DFT-r2SCAN gives Ti$_{3}$Zn [No. 223] an average net Bader charge per Ti atom of 0.57 e and an average net Bader charge per Zn atom of -1.71 e. DFT-r2SCAN gives GaGeMg$_{2}$ [No. 11] a Ga 4s partial density of states at the Fermi level per eV per Ga atom of 0.046, a Ga 4p partial density of states at the Fermi level per eV per Ga atom of 0.30, a Ge 4s partial density of states at the Fermi level per eV per Ge atom of 0.028 and a Ge 4p partial density of states at the Fermi level per eV per Ge atom of 0.25. DFT-r2SCAN predicts that Ag$_{7}$Ga$_{2}$In$_{2}$ [No. 12] has a reflectance at 450 nm of 68 %, a reflectance at 550 nm of 72 %, a reflectance at 633 nm of 77 % and a reflectance at 650 nm of 78 %. DFT-r2SCAN gives Eu$_{2}$H$_{10}$Mg$_{3}$ [No. 12] a VBM offset between the two spin channels of 2.49 eV and a conduction band edge splitting ΔE$_{c}$ between spin channels of 0.45 eV. DFT-r2SCAN gives ordered Ba$_{0.5}$Sr$_{0.5}$Zn$_{5}$ [No. 47] a Ba 5d partial density of states at the Fermi level per eV per Ba atom of 0.88, a Sr 4d partial density of states at the Fermi level per eV per Sr atom of 0.72 and a Zn 3d partial density of states at the Fermi level per eV per Zn atom of 0.007. r²SCAN+rVV10 gives Au$_{4}$Ba$_{3}$Bi$_{2}$ [No. 12] an ε$_{2}$ at 0.5 eV excluding the intraband (Drude) term of 22, an ε$_{2}$ at 0.75 eV excluding the intraband (Drude) term of 14, an ε$_{2}$ at 1 eV excluding the intraband (Drude) term of 10, an ε$_{2}$ at 1.25 eV excluding the intraband (Drude) term of 9.6, an ε$_{2}$ at 1.5 eV excluding the intraband (Drude) term of 11 and an ε$_{2}$ at 2 eV excluding the intraband (Drude) term of 16. r²SCAN+rVV10 gives OsO3F2 [P21/c] a valence-band separation E$_{v1}$ − E$_{v2}$ of 0.00 eV. DFT-r2SCAN predicts that BaPd2Al [Pmmn] has a Pd–Al nearest-neighbor distance of 2.57 Å and a Ba–Pd nearest-neighbor distance of 3.34 Å.